First-principles data

tetragonal (P42/nmc) HfO2 with Be on 6.25% of the cation sites and compensating vacancies on 3.12% of the O sites, stress-free, one quasi-random Hf30Be2O62 cell
functional: r2SCAN+rVV10
remark: the tetragonal cell is distorted, and is tetragonal only on average
density: 10.060 g/cm³
effective polar phonon frequency: 240 cm-1

vacancy-compensated Ge-doped Al0.75Sc0.25N in the layered hexagonal phase, kept flat, with 6.25% Ge and 2.08% vacancies per cation site, zero stress, one Al32Sc12Ge3N48 special quasirandom structure (SQS)
functional: r2SCAN+rVV10
effective coordination number of N: 4.3
mean bond length of N: 1.986 Å

gaseous SiH2(AsH3), name: (arsine)dihydridosilicon
functional: ωB97M-V without VV10//ωB97X-D3(BJ)
remark: not checked against measurements
mean static electronic polarizability: 11.1 Å³

low-density amorphous structure of InGaZnO4 at 5.53 grams per cubic centimetre, O atom (bonded to 1 Ga and 3 Zn at 1.84 to 2.14 Å), pristine structure from quench run 4
functional: r2SCAN
remark: such values missed their lab check; a learned potential made the glass
quadrupole coupling C_Q of ¹⁷O: -4.16 MHz
field-gradient asymmetry η: 0.54

amorphous Si2N2O network, one Ne atom, most favorable site in one cell, center to nearest glass atom 2.74 Å before insertion, shortest contact after insertion 2.76 Å for Ne–O
functional: PBE0-D3(BJ) on r2SCAN+rVV10 geometries
remark: not checked against measurements; a learned potential made the glass
solution energy (from the free gas, negative if bound): -0.02 eV

clean Co(0001), ordered monolayer of the thiol C12H23F3S (R-SH → RS* + ½ H2, R = 12,12,12-trifluorododecyl), 3.81 molecules/nm², 1 per cell
functional: BEEF-vdW on rev-vdW-DF2 geometries
remark: not checked against measurements; uncertain by about 0.2 μB
change in the ferromagnetic slab's spin moment on coating: -0.5 μB per molecule

gaseous InMe(NHMe)⁻, anion of: methyl(methylamido)indium
functional: ωB97M-V//ωB97X-D3(BJ)
ground-state spin multiplicity: 1

zinc blende Al0.83Sc0.17N with Ga on 16.7% of the cation sites, stress-free, one quasi-random Al32Sc8Ga8N48 cell
functional: r2SCAN+rVV10
effective coordination number of N: 3.9
mean bond length of N: 1.927 Å

polar orthorhombic (Pca21) Hf0.5Zr0.5O2 with Ca on 3.12% of the cation sites and compensating vacancies on 1.56% of the O sites, (111) film at -1% biaxial strain, one quasi-random Zr16Hf15CaO63 cell, lowest unconstrained path found for polarization reversal in 32 formula units
functional: PBEsol
remark: not checked against measurements
switching barrier: 37.5 meV per formula unit

amorphous In-Ga-Zn oxide (In:Ga:Zn = 2:1:1), Zn atom (bonded to 4 O; 2.68 Å from the defect) at interstitial H (charge -1; as H on metal; nearest metals In at 1.8 Å, Ga at 2.6 Å, Zn at 2.7 Å, Zn at 2.7 Å and In at 2.7 Å)
functional: HSE06 on r2SCAN geometries
remark: such values missed their lab check; a learned potential made the glass; usually not the lowest form at this charge; includes a lasting rearrangement of the glass
quadrupole coupling C_Q of ⁶⁷Zn: 21.0 MHz

gas-phase reaction SiHMe3 → SiMe2 + CH4
functional: ωB97M(2)//PBE0-D3(BJ)
remark: the same calculation in ωB97M-V missed its lab check
activation enthalpy at 298 K (one step): 322.5 kJ/mol

OH-terminated α-cristobalite SiO2(101) bearing 4.9 single Si–OH groups per square nanometer, Mo atom (in Cl2HMoO2; bonded to 2 O and 2 Cl, and to O of the surface) of the adsorbed product of the step O-MoOCl3* + H2O → O-MoOCl2(OH)* + HCl (earlier: MoOCl4 binds at O-H and loses Cl as HCl), surface coverage 0.61 nm⁻²
functional: r2SCAN on r2SCAN+rVV10 geometries
remark: the product may have lower forms; less sure, as electrons probably drifted into a level that the hole pulls down
Bader charge of Mo (with the core hole, counting its charge): 2.32 e
adsorbate's gain of Bader electrons with the core hole (which overstates the charge transfer): 0.37

clean, flat (001) facet of C11b-structured WSi2 with Si termination, as-cut d12 = 1.29 Å, second layer (W), 1x1 surface unit cell
functional: r2SCAN
relaxation of the top interlayer spacing (negative if it contracts): -3.5 %

aqueous cleavage of the Ge-Ge bond of GeH2(GeH3)-GeH3 (a cluster model of germanium) by acid hydrolysis with H3O⁺, 3 further explicit waters, etchant at 1 mol/L, an alternative to the lowest path found, dissociative path
functional: PBE0-D3(BJ)/SMD//B3LYP-D4
remark: this method missed its lab check; rough, as a constrained structure stands in for a saddle; ωB97M-V's barriers for Ge and SiGe are far above those from measured etch rates
Gibbs energy barrier at 25 °C (largest rise from the reactants or any minimum reached first): 191.0 kJ/mol

gas-phase reaction VBr4 + H2O → VBr3(OH) + HBr
functional: transition-state theory on r2SCAN-D4//PBE0-D3(BJ)
remark: not checked against measurements; the barrier from the reactants' complex may be much higher
log10 of the rate per molecule in s⁻¹ under 100 Pa of the co-reactant (200 °C): -0.8
log10 of the rate per molecule in s⁻¹ under 100 Pa of the co-reactant (300 °C): -0.1
log10 of the rate per molecule in s⁻¹ under 100 Pa of the co-reactant (400 °C): 0.5

amorphous In-Ga-Zn oxide (In:Ga:Zn = 1:1:2), O atom (bonded to 1 In, 1 Ga and 1 Zn; 2.83 Å from the defect) at interstitial H (charge -1; as a hydroxyl; nearest metals Ga at 2.5 Å, Zn at 2.8 Å, In at 2.9 Å, Ga at 3.0 Å and Zn at 3.3 Å)
functional: r2SCAN
remark: not checked against measurements; a learned potential made the glass; metals trap two of the electrons, and in HSE06 such forms are almost never as stable as charge +1; includes a lasting rearrangement of the glass; without the cell's charged background, about 0.2 eV higher per unit of positive charge; with the core hole its sign may differ
initial-state O 1s binding-energy shift (relative to its element's mean in the defect-free film): -0.25 eV
initial-state O 1s binding-energy shift (relative to the same atom without the defect): 0.02 eV

monoclinic HfO2, nitrogen substitutional on oxygen complexed with a nitrogen substitutional on oxygen, charge -1, spin 1/2, on the O site with 4 Hf at a mean 2.20 Å and the O site with 4 Hf at a mean 2.20 Å, about Ci symmetry, nucleus: O with 4 Hf at 2.14 to 2.26 Å, 2.78 Å from the atom with the most spin, mean of 2 alike
functional: r2SCAN on HSE06 geometries
remark: this charge is never the stable one
net spin on the atom (in its Voronoi cell): 0.017 electrons

clean Si(001)-2×1, band of the rock of SiH3 bonded to Ge (2 modes per cell) at the reacting site after the step SiH4(g) → SiH3* + H* (at neighbouring atoms of two dimers in one row (bare Si and bare Ge)), 2.4 nm² cell
functional: r2SCAN+rVV10
remark: not checked against measurements; this method's intensities are noisy on Si and Ge, and weak ones by twofold or more; the product may have lower forms
infrared intensity (per cell, field normal to the surface): 0.6 km/mol

Ru(0001) surface with a 1/4 ML p(2×2) oxygen adlayer in hcp hollow sites, C atom (bonded to 3 H and N; one of 3 alike) of intact adsorbed AlH3(NMe3), surface coverage 0.99 nm⁻²
functional: RPBE ΔSCF on r2SCAN+rVV10 geometries
remark: its lab check passed, but had no case like this; at best metastable, as a reacted form is lower; the hole is probably overscreened in this small cell
core-level C 1s binding energy (from the Fermi level, calibrated to one measured line): 285.86 eV

bare RuAl(110) surface, surface Ru atom (bonded to 6 Al and 4 Ru, and to 2 C and Ru of the adsorbate; 0.2 Å above the adsorbate-free surface's top heavy atom) beside reacted Ru(EtCp)2 (split into C14H17Ru (on Al and Ru) and H (on Ru)), surface coverage 1.00 nm⁻²
functional: PBEsol ΔSCF on r2SCAN+rVV10 geometries
remark: its lab check passed, but had no case like this; its calibration, in a metal, may not carry over; other products may be lower
core-level Ru 3d5/2 binding energy (from the Fermi level, calibrated to one measured line): 279.14 eV

polar tetragonal (P4mm) PbTiO3(001) slab between the (001) faces of two short-circuited copper electrodes, 17 cation planes thick, ending in PbO, fcc Cu strained to fit the film, abrupt single-domain model, planes counted from the interface that the polarization points away from
functional: r2SCAN+rVV10
remark: not checked against measurements; the electrode is strained by up to 8.7%
mean cation Bader charge in cation plane 13: 1.43 e
mean cation Bader charge in cation plane 14: 2.31 e
mean cation Bader charge in cation plane 15: 1.43 e
mean cation Bader charge in cation plane 16: 2.30 e
mean cation Bader charge in cation plane 17: 1.05 e

periodic (111) heterostructure of alternating SrTiO3 and SrZrO3 perovskite layers, layers 1 and 3 cation planes thick, unstressed P21/c cell, pseudo-cubic axes ordered a ≤ b ≤ c, one domain at 0 K, strain held fixed
functional: r2SCAN+rVV10 with PBEsol's Born charges and ε∞
remark: not checked against measurements; omits the quantum motion that keeps real SrTiO3 non-polar
permittivity between fields of ±1 MV/cm (normal to the layers): 46.1
polarization induced by 1 MV/cm (normal to the layers): 3.99 μC/cm²
energy density stored at 1 MV/cm (normal to the layers): 1.98 J/cm³

gaseous PdBr2⁺, doublet, rearranged, cation of: palladium dibromide
functional: ωB97X-D3(BJ)
zero-point energy: 0.035 eV

formation of MoNCl3* and H* from Mo(NH)Cl3* on the Mo/N-terminated β-Mo2N(001) slab
functional: r2SCAN+rVV10//rev-vdW-DF2
remark: this method puts whole depositions too far uphill; the program warned about an electronic state
reaction energy (each species adsorbed separately): -0.12 eV